{"formula": "AgCuIn₂Te₂Se₂", "sg": "No. 5", "case": "Hᵢ defect", "xc": "the study of a defect in DD-RSH-CAM (with r2SCAN+rVV10's lattice and size correction)", "E_C − E_D (DD-RSH-CAM) [eV]": 0.09, "defect acceptor ionization energy E_A − E_V from DD-RSH-CAM [eV]": 1.08, "depth of the deepest CTL from the closest band edge (DD-RSH-CAM functional) [eV]": 0.09}
{"formula": "BiIn₂Se₄I", "sg": "No. 62", "case": "Auᵢ defect", "xc": "a hydrogen-like model (on r2SCAN+rVV10's band mass)", "remark": "a hydrogen-like estimate", "E_C − E_D (DD-RSH-CAM) [eV]": 0.01}
{"formula": "GeAs₂Te₄", "sg": "No. 166", "case": "Te_As defect", "xc": "a hydrogen-like model (on r2SCAN+rVV10's band mass)", "remark": "a hydrogen-like estimate", "E_C − E_D (DD-RSH-CAM) [eV]": 0.00, "depth of the deepest CTL from the closest band edge (DD-RSH-CAM functional) [eV]": 0.00}
{"formula": "Hg₂ZnS₃", "sg": "No. 36", "case": "Hg_Zn defect", "xc": "the study of a defect in DD-RSH-CAM (with r2SCAN's lattice and size correction)", "E_C − E_D (DD-RSH-CAM) [eV]": 1.41, "depth of the deepest CTL from the closest band edge (DD-RSH-CAM functional) [eV]": 0.20}